Computed values

K2Fe2AlGaH12 [C2], -1.5% biaxial strain in the (001) plane
functional: r2SCAN
longest distance from Al to its first shell of neighbours: 1.795 Å
strain normal to the (001) plane: 1.002 %